With r2SCAN+rVV10, we obtain for the (100) surface plane of Ru-Rh compound Ru4Rh5 (I4/mmm, no. 139) (t_film = 8.0 Å) (remark: doubtful: it includes the strain energy of another functional's geometry) a surface energy σ of 3.12 J/m².
Calculations on the (10-10) surface plane of barium copper phosphide Ba2Cu6P3 (P-62m, no. 189) (t_film = 13.3 Å) with PBEsol yield a surface energy σ of 0.58 J/m².
Calculations on the (100) surface of Ni2SnSb (Pmmn) (11.9 Å film) with MS1 (remark: doubtful: it includes the strain energy of another functional's geometry) yield a surface energy σ of 1.33 J/m².
Calculations on the (110) surface of CsBeCl3 (C2/m) (7.0 Å film) with HSE06 yield a surface energy σ of 0.10 J/m².
Calculations on BiBa2SbO6(010) surface (C2/m, no. 12) (t_film = 12.0 Å) with PBEsol yield a surface energy σ of 0.86 J/m².
Calculations on B2 ZnSc(110) surface (Pm-3m, no. 221) (t_film = 9.3 Å) with PBEsol yield a surface energy σ of 1.49 J/m².
With HSE06, we obtain for the (110) surface plane of Fe-Ir-Al compound Fe4IrAl5 (P4/mmm, no. 123) (t_film = 6.1 Å) (remark: doubtful: it includes the strain energy of another functional's geometry) a surface energy σ of 1.28 J/m².
Calculations on NaCl-type InSe(001) surface (t_film = 17.4 Å) with HSE06 (remark: doubtful: it includes the strain energy of another functional's geometry) yield a surface energy σ of 0.20 J/m².
With PBEsol+D3(BJ)+U, we obtain for the (100) surface of Mg3ZnO4 (Imm2) (3.5 Å film) (remark: doubtful: it includes the strain energy of another functional's geometry) a surface energy σ of 1.53 J/m².
With SCAN+rVV10, we obtain for the (010) surface of MgHgS2 (Cm) (4.1 Å film) (remark: doubtful: it includes the strain energy of another functional's geometry) a surface energy σ of 0.45 J/m².
Calculations on the (110) surface plane of V-W-Ru compound V5WRu4 (P4/mmm, no. 123) (t_film = 8.5 Å) with HSE06 (remark: doubtful: it includes the strain energy of another functional's geometry) yield a surface energy σ of 2.76 J/m².
With r2SCAN+SOC, we obtain for the (010) surface of Nb3Ru (Immm) (9.0 Å film) (remark: doubtful: it includes the strain energy of another functional's geometry) a surface energy σ of 2.43 J/m².